Simulation summary

- tetragonal Mg2Ag2Bi (P4/mbm, No. 127): DFT-r2SCAN field gradient Vzz (Bi) 4.82 ×10²¹ V/m², field gradient's asymmetry (Bi) 0.00, quadrupole coupling size (Bi) 49.2 MHz, highest NQR line (Bi) 8.20 MHz
- monoclinic RbZn4(BO3)3 (P2/c, No. 13): DFT-r2SCAN field gradient Vzz (Rb) 7.08 ×10²¹ V/m², field gradient's asymmetry (Rb) 0.28, quadrupole coupling size (Rb) 22.9 MHz, highest NQR line (Rb) 11.6 MHz
- trigonal Na2S2O6 (P-31m, No. 162): DFT-r2SCAN field gradient Vzz (Na) -0.47 ×10²¹ V/m², field gradient's asymmetry (Na) 0.00, quadrupole coupling size (Na) 1.18 MHz, highest NQR line (Na) 0.591 MHz, field gradient Vzz (S) -1.06 ×10²¹ V/m², field gradient's asymmetry (S) 0.00
- ilmenite-type KSbO3: DFT-r2SCAN field gradient Vzz (K) -2.22 ×10²¹ V/m², field gradient's asymmetry (K) 0.00, quadrupole coupling size (K) 3.24 MHz, highest NQR line (K) 1.62 MHz, field gradient Vzz (Sb) 2.07 ×10²¹ V/m², field gradient's asymmetry (Sb) 0.00
- trigonal InCrTe2 (P-3m1, No. 164): r²SCAN+rVV10 field gradient Vzz (In) -2.13 ×10²¹ V/m², field gradient's asymmetry (In) 0.00, quadrupole coupling size (In) 39.8 MHz, highest NQR line (In) 6.63 MHz, field gradient Vzz (Cr) 1.08 ×10²¹ V/m², field gradient's asymmetry (Cr) 0.00
- rhombohedral FeTi2(PO4)3 (R-3c, No. 167): r²SCAN+U field gradient Vzz (Fe) -25.0 ×10²¹ V/m², field gradient's asymmetry (Fe) 0.00, field gradient Vzz (Ti) -4.39 ×10²¹ V/m², field gradient's asymmetry (Ti) 0.00, quadrupole coupling size (Ti) 26.2 MHz, highest NQR line (Ti) 5.62 MHz
- triclinic La5MnOs3O16 (P-1, No. 2): r²SCAN+U field gradient Vzz (Mn) -1.19 ×10²¹ V/m², field gradient's asymmetry (Mn) 0.79, quadrupole coupling size (Mn) 9.53 MHz, highest NQR line (Mn) 2.61 MHz
- tetragonal MgGaTiO4 (P4122, No. 91): r²SCAN+U field gradient Vzz (Mg) 0.29 ×10²¹ V/m², field gradient's asymmetry (Mg) 0.57, quadrupole coupling size (Mg) 1.38 MHz, highest NQR line (Mg) 0.392 MHz, field gradient Vzz (Ga) -1.37 ×10²¹ V/m², field gradient's asymmetry (Ga) 0.99
- CaIn2HfO6 (R3): DFT-r2SCAN field gradient Vzz (Ca) 2.33 ×10²¹ V/m², field gradient's asymmetry (Ca) 0.00, quadrupole coupling size (Ca) 2.30 MHz, highest NQR line (Ca) 0.493 MHz, field gradient Vzz (Hf) 10.8 ×10²¹ V/m², field gradient's asymmetry (Hf) 0.00
- monoclinic Ag3GeF7 (Cm, No. 8): DFT-r2SCAN field gradient Vzz (Ge) 1.34 ×10²¹ V/m², field gradient's asymmetry (Ge) 0.63, quadrupole coupling size (Ge) 6.35 MHz, highest NQR line (Ge) 1.02 MHz
- rhombohedral Cu3VTe3Se (R3m, No. 160): DFT-r2SCAN field gradient Vzz (Cu) -1.41 ×10²¹ V/m², field gradient's asymmetry (Cu) 0.00, quadrupole coupling size (Cu) 7.50 MHz, highest NQR line (Cu) 3.75 MHz, field gradient Vzz (V) -0.68 ×10²¹ V/m², field gradient's asymmetry (V) 0.00
- tetragonal V2Pd9Zn (P4/mmm, No. 123): DFT-r2SCAN field gradient Vzz (V) -1.45 ×10²¹ V/m², field gradient's asymmetry (V) 0.00, quadrupole coupling size (V) 1.83 MHz, highest NQR line (V) 0.392 MHz, field gradient Vzz (Zn) 0.87 ×10²¹ V/m², field gradient's asymmetry (Zn) 0.00
- rhombohedral LiBa3NbO6 (R-3c, No. 167): DFT-r2SCAN field gradient Vzz (O) -0.89 ×10²¹ V/m², field gradient's asymmetry (O) 0.07, quadrupole coupling size (O) 0.549 MHz, highest NQR line (O) 0.164 MHz
- monoclinic Sr3CaIr (C2/c, No. 15): r²SCAN+rVV10 field gradient Vzz (Ca) -2.40 ×10²¹ V/m², field gradient's asymmetry (Ca) 0.73, quadrupole coupling size (Ca) 2.37 MHz, highest NQR line (Ca) 0.479 MHz
- rhombohedral TiP2Se6 (R3, No. 146): r²SCAN+rVV10 field gradient Vzz (Ti) -2.10 ×10²¹ V/m², field gradient's asymmetry (Ti) 0.00, quadrupole coupling size (Ti) 12.6 MHz, highest NQR line (Ti) 2.69 MHz
- trigonal Fe2Rh3 (P-3m1, No. 164): DFT-r2SCAN field gradient Vzz (Fe) -1.64 ×10²¹ V/m², field gradient's asymmetry (Fe) 0.00
- TlCeNbO5 (C2/c): DFT-r2SCAN field gradient Vzz (Tl) -10.9 ×10²¹ V/m², field gradient's asymmetry (Tl) 0.92, field gradient Vzz (Ce) 14.6 ×10²¹ V/m², field gradient's asymmetry (Ce) 0.89, field gradient Vzz (Nb) -1.08 ×10²¹ V/m², field gradient's asymmetry (Nb) 0.10
- B19 AuCd (Pmma): DFT-r2SCAN field gradient Vzz (Cd) 0.69 ×10²¹ V/m², field gradient's asymmetry (Cd) 0.91
- stannite Cu2CdSnS4 (I-42m): DFT-r2SCAN field gradient Vzz (Sn) -1.49 ×10²¹ V/m², field gradient's asymmetry (Sn) 0.00, field gradient Vzz (S) 10.3 ×10²¹ V/m², field gradient's asymmetry (S) 0.24, quadrupole coupling size (S) 17.3 MHz, highest NQR line (S) 8.71 MHz
- Hf3NbC4 (Cmmm): DFT-r2SCAN field gradient Vzz (Nb) 2.14 ×10²¹ V/m², field gradient's asymmetry (Nb) 0.89, quadrupole coupling size (Nb) 16.5 MHz, highest NQR line (Nb) 2.57 MHz
- orthorhombic K2CaCuBr5 (Cmc21, No. 36): r²SCAN+rVV10 field gradient Vzz (Ca) -1.09 ×10²¹ V/m², field gradient's asymmetry (Ca) 0.65, quadrupole coupling size (Ca) 1.08 MHz, highest NQR line (Ca) 0.220 MHz, field gradient Vzz (Cu) 3.67 ×10²¹ V/m², field gradient's asymmetry (Cu) 0.44
- La2Fe2Si2B (C2/m): DFT-r2SCAN field gradient Vzz (Si) 4.20 ×10²¹ V/m², field gradient's asymmetry (Si) 0.76, field gradient Vzz (B) -1.64 ×10²¹ V/m², field gradient's asymmetry (B) 0.07, quadrupole coupling size (B) 1.61 MHz, highest NQR line (B) 0.806 MHz
- GdPtGe (Pnma): DFT-r2SCAN field gradient Vzz (Gd) 1.65 ×10²¹ V/m², field gradient's asymmetry (Gd) 0.61, quadrupole coupling size (Gd) 50.6 MHz, highest NQR line (Gd) 26.8 MHz, field gradient Vzz (Ge) 6.74 ×10²¹ V/m², field gradient's asymmetry (Ge) 0.11
- monoclinic Rb3Mg2US6 (C2/m, No. 12): r²SCAN+rVV10 field gradient Vzz (Mg) 0.192 ×10²¹ V/m², field gradient's asymmetry (Mg) 0.36, quadrupole coupling size (Mg) 0.925 MHz, highest NQR line (Mg) 0.271 MHz
- Zr3Pd4Bi2Sb2 (I-42m): DFT-r2SCAN field gradient Vzz (Bi) 18.1 ×10²¹ V/m², field gradient's asymmetry (Bi) 0.00, quadrupole coupling size (Bi) 184 MHz, highest NQR line (Bi) 30.7 MHz, field gradient Vzz (Sb) -8.48 ×10²¹ V/m², field gradient's asymmetry (Sb) 0.16
- trigonal CsKSeO3 (P-3m1, No. 164): DFT-r2SCAN field gradient Vzz (Cs) 3.82 ×10²¹ V/m², field gradient's asymmetry (Cs) 0.00, quadrupole coupling size (Cs) 0.317 MHz, highest NQR line (Cs) 0.068 MHz, field gradient Vzz (Se) -32.8 ×10²¹ V/m², field gradient's asymmetry (Se) 0.00
- monoclinic Y2PdAg (P21/m, No. 11): DFT-r2SCAN field gradient Vzz (Pd) -7.05 ×10²¹ V/m², field gradient's asymmetry (Pd) 0.19, quadrupole coupling size (Pd) 112 MHz, highest NQR line (Pd) 33.5 MHz, field gradient Vzz (Ag) -7.44 ×10²¹ V/m², field gradient's asymmetry (Ag) 0.46
- trigonal SrHgCdF6 (P-31c, No. 163): DFT-r2SCAN field gradient Vzz (F) -6.10 ×10²¹ V/m², field gradient's asymmetry (F) 0.47
- orthorhombic LaAg7Ga5 (Imm2, No. 44): DFT-r2SCAN field gradient Vzz (La) -0.53 ×10²¹ V/m², field gradient's asymmetry (La) 0.08, quadrupole coupling size (La) 2.63 MHz, highest NQR line (La) 0.563 MHz
- RbAgC2 (P4/mmm): DFT-r2SCAN field gradient Vzz (C) -4.67 ×10²¹ V/m², field gradient's asymmetry (C) 0.00
- tetragonal Sc5GaSi2 (I4/mcm, No. 140): DFT-r2SCAN field gradient Vzz (Ga) 0.84 ×10²¹ V/m², field gradient's asymmetry (Ga) 0.00, quadrupole coupling size (Ga) 3.47 MHz, highest NQR line (Ga) 1.74 MHz, field gradient Vzz (Si) 2.58 ×10²¹ V/m², field gradient's asymmetry (Si) 0.33
- tetragonal Ca3Zn(SeO3)4 (I41/a, No. 88): DFT-r2SCAN field gradient Vzz (Zn) -0.97 ×10²¹ V/m², field gradient's asymmetry (Zn) 0.00, quadrupole coupling size (Zn) 2.87 MHz, highest NQR line (Zn) 0.861 MHz, field gradient Vzz (Se) -34.9 ×10²¹ V/m², field gradient's asymmetry (Se) 0.08